Computed values

the reaction Ru(CH3C(O)CHC(CH2)O)(acac)(CO)2* → Ru(acac)(CO)2* + CH3C(O)CHC(CH2)O* on Ru(10-15) (acac: acetylacetonate) was studied in harmonic transition-state theory on rev-vdW-DF2 (remark: this method missed its lab check on barriers; the barrier may be far too high, as the path may not begin at the reactant's lowest pose), where its lg(k_fwd/s⁻¹) at 200 °C equals 6.6, its lg(k_fwd/s⁻¹) at 300 °C equals 7.7, its lg(k_fwd/s⁻¹) at 400 °C equals 8.5 and its log10 of the reverse rate coefficient in s⁻¹ per surface site at 300 °C, for unit coverages of the reacting species equals -2.0.
the reaction Mo(PhMe)* → Mo(cyclo[C(CH2)CHCHCHCHCH])* + H* on Mo(110) was studied in harmonic transition-state theory on r2SCAN+rVV10//rev-vdW-DF2 (remark: the same calculation in rev-vdW-DF2 missed its lab check on barriers), where its lg(k_fwd/s⁻¹) at 200 °C equals 9.0, its lg(k_fwd/s⁻¹) at 300 °C equals 9.7, its lg(k_fwd/s⁻¹) at 400 °C equals 10.1 and its log10 of the reverse rate coefficient in s⁻¹ per surface site at 300 °C, for unit coverages of the reacting species equals 1.4.
Within harmonic transition-state theory on rev-vdW-DF2, the elementary step CHCHCHCHCO* + O* → CCHCHCHCO* + OH* on Rh(111) (remark: this method missed its lab check on barriers) is found to have a common logarithm of the rate constant of the forward reaction in s⁻¹ per site, at 200 °C and unit coverages of -1.4, a common logarithm of the rate constant of the forward reaction in s⁻¹ per site, at 300 °C and unit coverages of 1.2, a common logarithm of the rate constant of the forward reaction in s⁻¹ per site, at 400 °C and unit coverages of 3.1 and a log10 of the reverse rate coefficient in s⁻¹ per surface site at 300 °C, for unit coverages of the reacting species of 3.2.
the reaction IrCp(CO)2* → IrCp(CO)* + CO* on Ir(211) was studied in harmonic transition-state theory on rev-vdW-DF2 (remark: this method missed its lab check on barriers; a pose with a barely broken bond is lower; it probably has a faster way to split), where its lg(k_fwd/s⁻¹) at 200 °C equals 12.4, its lg(k_fwd/s⁻¹) at 300 °C equals 12.6 and its lg(k_fwd/s⁻¹) at 400 °C equals 12.6.